Simulation summary

compound	space group	method	volume by AFQMC [Å³ per atom]	correction by AFQMC to the volume [%]	bulk modulus by AFQMC [GPa]
tetragonal Ba3Sn2O7	I4/mmm	AFQMC on the volume (with the RPA's size correction)	15.29	-1.1	122